First-principles data

## Si, Ge at a substitutional site paired with Cl at an interstitial site, in the q = +1 charge state
r2SCAN results
remark: such values missed their lab check; one k-point can split like atoms by about 0.3 eV; the frozen core may make Si's shifts 10 to 20% too large
initial-state Si 2p core-level shift (CLS, binding-energy scale) from pristine bulk for one atom in the shell 4.7 Å from the defect center, higher in value of the shell's 2 site classes: 0.35 eV
initial-state shift in Si 2p core-electron binding energy (ΔCEBE) from its perfect-crystal value, for a single atom 5.2 Å from the defect center: 0.38 eV